First-principles data

Mo [Im-3m] by r²SCAN+rVV10 -> cohesion energy 5.99 eV per atom; vs lab value: cohesive energy = 157.3 kcal/mol (heat of atomisation at 298 K)
Mg [P63/mmc] by RPBE -> cohesion energy 1.33 eV per atom; vs lab value: Mg (hcp, P63/mmc): cohesive energy = 146 kJ/mol (0 K)
cubic niobium (Nb) [Im$\bar{3}$m, No. 229] by DFT-PBEsol -> cohesion energy 7.70 eV per atom; vs lab value: cohesive energy = 721.3 kJ/mol, or 7.476 eV per atom (atomization enthalpy at 298 K)
cubic iridium (Ir) [Fm$\bar{3}$m, No. 225] by DFT-PBEsol -> cohesion energy 8.38 eV per atom; vs lab value: Ir (fcc, Fm-3m): cohesive energy = 665.3 kJ/mol, or 6.895 eV per atom (sublimation enthalpy at 298 K)